Computed values

Rb2NbCl6 (Fm-3m); HSE; calculated band gap 0.0 eV